DFT results

## Y2MgAg3 (P-3m1)
phonons alone in PBEsol, at 300 K results
electron λ_mfp(300 K): 2.8 nm

## Nb3P (Pm-3n)
phonons alone in r²SCAN, at 300 K results
electron λ_mfp(300 K): 5.2 nm
intrinsic (phonon-limited) resistivity ρ at 300 K: 61.13 μΩ·cm